Calculated properties

Gd2CF2 in P-3m1 by r²SCAN => average on-site plus induced spin moment μs per Gd 7 Bohr magnetons
AlZnAg2S4 in I-4 by r²SCAN => average Bader volume of Ag 21.0 Å^3, average Bader volume of Zn 13.1 Å^3, average Bader volume of Al 5.3 Å^3, average Bader volume of S 27.3 Å^3
InPd3Na2 in R-3m by r²SCAN => reflectance at 450 nm 57 %, reflectance at 550 nm 56 %, reflectance at 633 nm 59 %, reflectance at 650 nm 59 %
ScPb2NaCl8 in P2/m by r2SCAN with spin–orbit coupling => r2SCAN+SOC band gap 3.14 eV
Al4FeZr in Pmma by r²SCAN => D(EF) 0.34 per eV per atom
Cu2HgI3Cl in Cm by r2SCAN+rVV10 => energy separation between the two highest valence bands 0.01 eV
AcBaON in Pca2_1 by r2SCAN+rVV10 => ΔHf -2.03 eV/atom
Ba4RhO2 in Cmcm by r2SCAN+rVV10 => average partial charge on barium by Bader partitioning 1.16 e, average partial charge on rhodium by Bader partitioning -1.73 e, average partial charge on oxygen by Bader partitioning -1.46 e
MoAl2Sr3O9 in P-3m1 by r2SCAN with spin–orbit coupling => energy separation of the spin-split valence bands 0.00 meV, α (VB spin splitting) 0.00 eV Å, spin-orbit split-off energy of the conduction band 0.12 eV, conduction-band spin splitting 0.00 meV, coefficient α of the linear-in-k spin splitting in the conduction band 0.00 eV Å
ThCuRbSe3 in Cmcm by r2SCAN+rVV10 => nearest-neighbour bond length d(Cu–Se) 2.45 Å, nearest-neighbour bond length d(Th–Se) 2.89 Å, nearest-neighbour bond length d(Rb–Se) 3.41 Å
NpKF4 in Cmmm by r2SCAN+U => average partial charge on potassium by Bader partitioning 0.90 e, average partial charge on neptunium by Bader partitioning 2.37 e, average partial charge on fluorine by Bader partitioning -0.82 e
Y6As2Te3S in C2/m by r2SCAN+rVV10 => EF-referenced center of mass of the occupied Te 5s partial DOS -12.52 eV, number of electrons in occupied 5p states per Te atom 4.6, EF-referenced center of mass of the occupied Te 5p partial DOS -4.13 eV, number of electrons in occupied 3p states per S atom 4.6, EF-referenced center of mass of the occupied S 3p partial DOS -5.59 eV